At the r2SCAN+rVV10 level, MnFe2ZnN (P4/mmm) ((110) plane strained biaxially by -1%) shows a volume of 11.2 Å³ per atom.
According to optB86b-vdW, Sn5Si2C (P3m1) has a volume of 26.5 Å³ per atom.